DFT results

formula & case & theory & remark & result \\
\hline
a-Si3N4 with an areal density of 4.3 per nm² for NH2 and 4.3 per nm² for NH & reaction Ru(tmm)(CO)3 → Ru(tmm)(CO)2* + CO (Ru(tmm)(CO)3 = tricarbonyl(trimethylenemethane)ruthenium) at a full inhibitor layer of butylamine (bound by BuNH2 → C4H11N*; 1.7 per nm²), less one molecule per cell,, 1.16 nm² cell & ωB97M-V//r²SCAN+rVV10 & not checked against measurements; its edge-sharing tetrahedra may be unusually reactive; one patch of a glass that a learned potential made; other bonds change too; the slab has a lower form & energy of the adsorbed products relative to the separated reactants -0.27 eV; net reaction energy with reactants and products at infinite separation 0.00 eV \\
surface reaction Al(CH3)3_ads → Al(CH3)2_ads + CH3_ads at the Al-terminated (001) surface of θ-CuAl2 & - & r²SCAN+rVV10//rev-vdW-DF2 & this method puts whole depositions too far uphill & reaction energy with each species adsorbed separately -0.05 eV \\